Computed values

According to LDA, Zr2TiS6 (P-31m) has a computed min. direct gap of 0.903 eV. At the evGW0@PBEsol level, Cs2KYBr6 (No. 225) (biaxially strained by +3.6% in the (001) plane, cell otherwise fixed) shows a computed min. direct gap of 6.710 eV. According to PBEsol, LiGaCl4 (No. 82) (P = 0.5 GPa) has a computed min. direct gap of 4.399 eV. At the HSE06 level, Pb7SSe5Te (R3m) (+3% uniaxial strain along [0001]) shows a computed min. direct gap of 0.882 eV. According to r2SCAN, Mg2Hg3ZnS6 (No. 156) (lattice parameters set to Cd2Hg3ZnS6 values) has a computed min. direct gap of 0.858 eV. According to HSE06, AgZn2GaO4 (I-42m) (at 16 GPa) has a computed min. direct gap of 2.368 eV. At the HSE06 level, ordered Cu2MgSi0.5Ge0.5S4 (No. 38) shows a computed min. direct gap of 2.339 eV. According to DD-r²SCANH, NaScS2 (No. 166) (uniaxially strained by +3% along [11-20]) has a computed min. direct gap of 3.841 eV.